r2SCAN+D4 run on rocksalt EuSe [Fm-3m, No. 225] finished: lattice constant a = 6.098 Å [measured: a = 6.195 Å]
r2SCAN+D3 run on magnesiochromite (Cr2MgO4) finished: lattice constant a = 8.308 Å [measured: a = 8.32 Å (H1_1 (spinel type), diffraction)]